Calculated properties

ωB97M-V/SMD//B3LYP-D4 with no outer waters gives the water-solvated [Sb(H₂PO₄)(OH)₂(H₂O)₂] complex (roughly square pyramidal, singlet, ligand bound by 1 phosphoryl O, protonated at phosphoryl O ×2; ligand, in any protonation state: phosphate) an IAO-derived charge on the antimony atom of 1.65 e, a partial charge of the coordinated H₂PO₄ group in the intrinsic atomic orbital basis of -0.88 e, an average net charge per OH⁻ ligand from IAO population analysis of -0.48 e, an IAO charge per coordinated H2O (avg.) of 0.09 e and a most positive IAO partial charge among the hydrogen atoms of 0.428 e.